Q: What does HSE06 ΔSCF on r2SCAN+rVV10 geometries give for a surface O atom (bonded to Si, and to Al of the adsorbate; 0.1 Å below the adsorbate-free surface's top heavy atom) beside reacted AlEt3 (split into C4H10Al (on O) and C2H5 (on Si)) on amorphous SiO₂ surface at a coverage of 4.1 OH per nm² (coverage 0.69 × 10¹⁴ cm⁻²) (remark: its lab check passed, but had no case like this; one small patch, and a learned potential made the glass; the surface is metastable, as it has a lower form; other products may be lower)?
A: The O 1s XPS peak position on a binding-energy scale zeroed at the adsorbate-free surface's vacuum level and calibrated with one measured line is 537.05 eV and the oxygen 1s core-electron binding energy shift (ΔCEBE) from the same level in the substrate is -1.12 eV.

Q: What does PBEsol ΔSCF on r2SCAN+rVV10 geometries give for a surface O atom (bonded to 3 Al; accepting an H bond from O; 2.9 Å below the adsorbate-free surface's top heavy atom) beside intact adsorbed thiophene on amorphous Al2O3 with 7.2 OH per nm² (coverage 0.90 per nm²) (remark: its lab check passed, but had no case like this; one small patch, and a learned potential made the glass; the surface is metastable, as it has a lower form; a bond of the surface opens)?
A: The O 1s XPS peak position on a binding-energy scale zeroed at the adsorbate-free surface's vacuum level and calibrated with one measured line is 535.96 eV and the oxygen 1s core-electron binding energy shift (ΔCEBE) from the same level in the substrate is -0.08 eV.

Q: What does r2SCAN ΔSCF on r2SCAN+rVV10 geometries give for an O atom (in CH3O2; bonded to H and C) of reacted HCOOH (turned into CH3O2 (with H from the slab, on Si)) on H–Si(100)(2×1) with one Si–H bond per dimer atom (coverage 0.85 × 10¹⁴ cm⁻²) (remark: other products may be lower)?
A: The O 1s XPS peak position on a binding-energy scale zeroed at the adsorbate-free surface's vacuum level and calibrated with one measured line is 537.62 eV.

Q: What does r2SCAN ΔSCF on r2SCAN+rVV10 geometries give for an O atom (in HO2; bonded to O, and to 2 Ru of the surface) of reacted O2 (turned into HO2 (with H from the slab, on Ru)) on (0001) surface of ruthenium with every fcc hollow occupied by one hydrogen atom (coverage 0.99 × 10¹⁴ cm⁻²) (remark: other products may be lower)?
A: The E_B(O 1s) (E_F = 0, calibrated to one experimental line) is 531.35 eV.

Task: estimate the r2SCAN ΔSCF on r2SCAN+rVV10 geometries result for an O atom (bonded to C, and to Si of the surface) of intact adsorbed acetic acid on clean CoSi₂(111) with the surface stacking sequence Si/Co/Si (coverage 0.91 × 10¹⁴ cm⁻²) (remark: its lab check passed, but had no case like this; at best metastable, as a reacted form is lower).
Answer: E_B(O 1s) (E_F = 0, calibrated to one experimental line) 533.12 eV

Task: estimate the HSE06 ΔSCF result for the mean line of the regular O atoms inside the amorphous HfO2 in a stack of a-HfO₂/a-SiO₂ stack (remark: one small model of the interface).
Answer: binding energy (BE) of oxygen 1s electrons referred to the top of the valence band of amorphous HfO₂, calibrated using one measured line 527.54 eV

Task: estimate the HSE06 ΔSCF on r2SCAN+rVV10 geometries result for a surface O atom (bonded to 4 Mg, and to Si of the adsorbate; 0.5 Å above the adsorbate-free surface's top heavy atom) beside intact adsorbed SiH2Cl2 on MgO(100) (clean surface) (coverage 0.71 × 10¹⁴ cm⁻²) (remark: its lab check passed, but had no case like this; a bond of the surface opens).
Answer: O 1s XPS peak position on a binding-energy scale zeroed at the adsorbate-free surface's vacuum level and calibrated with one measured line 535.72 eV and oxygen 1s core-electron binding energy shift (ΔCEBE) from the same level in the substrate 2.03 eV

Q: What does r2SCAN ΔSCF on r2SCAN+rVV10 geometries give for a surface O atom (bonded to Ga and In, and to Ga of the adsorbate; 0.1 Å below the adsorbate-free surface's top heavy atom) beside intact adsorbed GaMe3 on pristine surface of amorphous InGaZnO₄ (coverage 0.86 × 10¹⁴ cm⁻²) (remark: its lab check passed, but had no case like this; one small patch, and a learned potential made the glass; at best metastable, as a reacted form is lower)?
A: The O 1s XPS peak position on a binding-energy scale zeroed at the adsorbate-free surface's vacuum level and calibrated with one measured line is 536.22 eV, the oxygen 1s core-electron binding energy shift (ΔCEBE) from the same level in the substrate is 0.18 eV, the initial-state contribution to the O 1s core-level shift relative to the substrate peak is 0.02 eV and the O 1s core-level shift from the substrate line (final-state part only) is 0.16 eV.